## Mg3ZnO4 (Pm-3m)
r2SCAN+rVV10 results
ρ: 4.49 g/cm³
energy above the lowest-energy combination of other phases: 17 meV atom⁻¹
cohesive energy: 4.98 eV atom⁻¹

## YB2C2 (Pbam)
PBEsol results
ρ: 4.34 g/cm³
energy above the lowest-energy combination of other phases: 28 meV atom⁻¹
N(EF): 0.19 per eV per atom

## hexagonal nitrogen trifluoride (NF3) (P6_3mc, no. 186)
r2SCAN results
ρ: 1.96 g/cm³
energy above the lowest-energy combination of other phases: -485 meV atom⁻¹
cohesive energy: 2.38 eV atom⁻¹

## hexagonal Sr2Pb (P6_3/mmc, no. 194)
r2SCAN results
ρ: 5.69 g/cm³
energy above the lowest-energy combination of other phases: 43 meV atom⁻¹
cohesive energy: 2.81 eV atom⁻¹
N(EF): 0.08 per eV per atom

## BaC2 (C2/m)
r2SCAN+rVV10 results
ρ: 3.91 g/cm³
cohesive energy: 5.97 eV atom⁻¹
measured: BaC2 (I4/mmm): density = 3.9 g/cm³ (X-ray density)

## Na7CN2 (C2/m)
r2SCAN results
ρ: 1.36 g/cm³
energy above the lowest-energy combination of other phases: 13 meV atom⁻¹
cohesive energy: 2.75 eV atom⁻¹
N(EF): 0.22 per eV per atom

## trigonal Ga4Sb3Se4 (P312, no. 149)
r2SCAN+rVV10 results
ρ: 4.93 g/cm³
cohesive energy: 3.29 eV atom⁻¹

## Ga2SnSe3 (R3m)
r2SCAN+rVV10 results
ρ: 5.08 g/cm³
energy above the lowest-energy combination of other phases: 43 meV atom⁻¹
cohesive energy: 3.51 eV atom⁻¹

## tetragonal BiInSe2 (P4/mmm, no. 123)
r2SCAN+rVV10 results
ρ: 7.44 g/cm³
energy above the lowest-energy combination of other phases: 146 meV atom⁻¹
cohesive energy: 3.02 eV atom⁻¹
N(EF): 0.33 per eV per atom

## monoclinic YTiNbO6 (P2_1/c, no. 14)
r2SCAN results
ρ: 5.12 g/cm³
energy above the lowest-energy combination of other phases: 7 meV atom⁻¹
cohesive energy: 7.00 eV atom⁻¹

## Ag2Sn2Si3As6 (I-42m)
r2SCAN results
ρ: 5.44 g/cm³
energy above the lowest-energy combination of other phases: 12 meV atom⁻¹
cohesive energy: 3.42 eV atom⁻¹
N(EF): 0.01 per eV per atom

## Ni4Ta2O9 (P-3c1)
r2SCAN+U results
ρ: 7.73 g/cm³
energy above the lowest-energy combination of other phases: 17 meV atom⁻¹